Simulation summary

| Formula | Space group | Case | Functional | Remark | Work function φ [eV] |
|---|---|---|---|---|---|
| RuIrNi2Al4 | R-3m | (11-20) surface, 4.1 Å film | hybrid DFT (HSE06) | - | 4.83 |
| Zr6PdSe2 | - | (10-10) film, about 13 Å thick (on the ordered crystal's own axes), with Hf for the outermost Zr | HISS | doubtful: this k-mesh is coarse for a metal | 3.78 |